DFT results

Crystal	Space group	System	Theory	Result
one Sc atom on free-standing graphene with a 555-777 divacancy	-	relaxed adsorption geometry	r2SCAN+rVV10	Bader charge of Sc 1.56 e; Hirshfeld moment of Sc 0.35 μB; net spin moment 1 μB; shortest Sc-C distance 2.26 Å
NbSi2	P6222	vacancy-mediated migration of Sc, on the Nb sublattice, in a pair with one Nb vacancy	DFT (r2SCAN)	Bader charge of Sc (in the lowest state) 1.41 e; magnetic moment of Sc (in the lowest state) 0 μB; relaxation volume (in the lowest state) -0.4 Å³; shortest Sc-Si distance (in the lowest state) 2.64 Å; shortest Sc-Nb distance (in the lowest state) 3.22 Å
single Sc atom on freestanding monolayer 1H-MoSe2 with an O_Se substitutional defect in the upper face	-	adatom site after deposition from below	r2SCAN+rVV10	Bader charge of Sc 1.40 e; Hirshfeld moment of Sc 0.83 μB; net spin moment 3 μB; shortest Sc-Se distance 2.48 Å; shortest Sc-Mo distance 3.04 Å
WSi2	I4/mmm	Sc on Si's site	DFT (r2SCAN)	Bader charge of Sc 1.43 e; magnetic moment of Sc 0 μB; relaxation volume 9.3 Å³; shortest Sc-Si distance 2.64 Å; shortest Sc-W distance 2.67 Å
HfN	Fm-3m	vacancy-mediated migration of Sc, on the Hf sublattice, in a pair with one Hf vacancy	DFT (r2SCAN)	Bader charge of Sc (in the lowest state) 1.73 e; magnetic moment of Sc (in the lowest state) 0 μB; relaxation volume (in the lowest state) -3.5 Å³; shortest Sc-N distance (in the lowest state) 2.26 Å
RhAl	Pm-3m	Sc migration by the vacancy mechanism, on Rh's site, paired with a vacancy of Rh	DFT (r2SCAN)	Bader charge of Sc (at the transition state) 1.34 e; magnetic moment of Sc (at the transition state) 0 μB; relaxation volume (at the transition state) 11.8 Å³; shortest Sc-Al distance (at the transition state) 2.64 Å; shortest Sc-Rh distance (at the transition state) 2.83 Å